formula & symmetry & theory & remark & total-energy difference E − E_I4/mmm [meV per atom] \\
\hline
L12 PdCu3 & Pm-3m & BEEF-vdW & doubtful: it includes the strain energy of another functional's geometry & -8.50 \\
Cu3 Ni1 & Pmmm, No. 47 & hybrid DFT (HSE06) & doubtful: it includes the strain energy of another functional's geometry & 3.24 \\